Computed values

| Formula | Space group | Case | Functional | Remark | Result |
|---|---|---|---|---|---|
| CdHgSeTe | Pmm2, No. 25 | - | PET-OMat-S (machine-learned potential) | - | ΔE_f -0.35 eV atom⁻¹ |
| Ag6Co5Cu | P3m1, No. 156 | under biaxial strain of -1.2% in the (10-10) plane | DFT (PBE) | - | computed E_gap 0.00 eV |
| silicon(IV) oxide (SiO2) | I4/mmm, No. 139 | under biaxial strain of +1.5% in the (001) plane | r2SCAN meta-GGA | - | strain-induced change in total energy 4.185 meV atom⁻¹; ⟨σ_∥⟩ (tension positive) 2.784 GPa |
| CaCdS3Zn | P3m1, No. 156 | under biaxial strain of +2% in the (0001) plane | PET-OMat-S (machine-learned potential) | - | volume per atom 26.3 Å³/atom |
| F4SrZn | P4/mmm, No. 123 | - | DFT (PBE) | - | computed E_gap 3.83 eV |
| C5Hf6N | P-3m1, No. 164 | - | r2SCAN meta-GGA | doubtful | unit cell dimension c 15.97 Å |
| CoGe2HfSi2 | R3m, No. 160 | under biaxial strain of -3% in the (11-20) plane | optB88-vdW | - | near-Fermi-level density of states (DOS, window half-width ≈ 0.2 eV) 0.278 states/eV per atom |
| Mg6SSe4Te | P3m1 | - | AM05 | doubtful: it includes the strain energy of another functional's geometry | ΔE_f -1.12 eV atom⁻¹ |